We ran r2SCAN with HSE06 band edges on double perovskite ScSr2SbO6 (P2_1/c) and found that its p-type pinning energy E_pin(p) − E_VBM is 0.89 eV and its depth of the n-type pinning level below EC is 1.68 eV. When the Hf_La-H_i associate in hexagonal lanthana (P-3m1) is calculated with HSE06, the metastable (+/0) defect level above the top of the valence band is 1.39 eV and the metastable (+/0) defect level below the bottom of the conduction band is 3.92 eV.